Calculated properties

Within r²SCAN, FeSi-type RuSi is found to have a magnetic moment of 0.00 μ_B/atom.
Within r²SCAN, SmNbO4 (#15) is found to have a density of 6.57 g/cc and a signed distance to the hull of all other phases (positive above) of -125 meV/atom.
Cd2P2Se6 (#162) was studied in HSE06, where its calculated direct band gap equals 2.21 eV.
BaScInBr6 (#4) was studied in r2SCAN+rVV10, where its calculated Eg equals 2.70 eV.